First-principles data

We ran PBEsol on the (110) surface of Fe3PtPd2 (P4/mmm) (5.8 Å film) (remark: doubtful: it includes the strain energy of another functional's geometry) and found that its surface energy per unit area is 2.4 J m-2. When the WZ AlAs (11-20) surface (thickness t = 8.1 Å) is calculated with PBEsol (remark: doubtful: it includes the strain energy of another functional's geometry), the surface energy per unit area is 0.7 J m-2. When the (001) surface of Cd3SSe2 (Immm) (17.7 Å film) is calculated with PBEsol, the surface energy per unit area is 0.6 J m-2. When the (010) surface of Ta2O5 (Cmmm) (13.0 Å film) is calculated with PBE (remark: doubtful: it includes the strain energy of another functional's geometry), the surface energy per unit area is 0.6 J m-2. When the NiTiGe (0 1 0) surface (#62) (thickness t = 3.7 Å) is calculated with PBE (remark: doubtful: it includes the strain energy of another functional's geometry), the surface energy per unit area is 1.9 J m-2. We ran PBEsol+D3 on the ordered Mg0.25Cd0.5Zn0.25S (0 1 0) surface (#8) (thickness t = 10.0 Å) (remark: doubtful: it includes the strain energy of another functional's geometry) and found that its surface energy per unit area is 0.7 J m-2. We ran r2SCAN+D4 on the (100) surface of MgZn4S5 (Imm2) (5.7 Å film) (remark: doubtful: it includes the strain energy of another functional's geometry) and found that its surface energy per unit area is 0.7 J m-2. We ran LDA on the NbSiAs (1 0 0) surface (#129) (thickness t = 10.4 Å) (remark: doubtful: it includes the strain energy of another functional's geometry) and found that its surface energy per unit area is 2.2 J m-2.